Computed values

- hydroxylated anatase TiO2(001) at a terminal OH coverage of 4.7 nm⁻², surface Ti atom (bonded to 5 O, and to O of the adsorbate; 1.5 Å below the adsorbate-free surface's top heavy atom) beside the adsorbed product of the step O-Ti(OMe)3* + H2O → O-Ti(OH)(OMe)2* + MeOH (earlier: Ti(OMe)4 monomer binds at O-H and loses OMe as MeOH), coverage = 0.78/nm2: r²SCAN ΔSCF on r²SCAN+rVV10 geometries (remark: its lab check passed, but had no case like this; the real surface's full reconstruction is left out; its calibration, in a metal, may not carry over; the product may have lower forms; less sure for a transition metal in a compound) BE(Ti 2p3/2) relative to E_vac of the surface prior to adsorption (single-line experimental calibration) 463.42 eV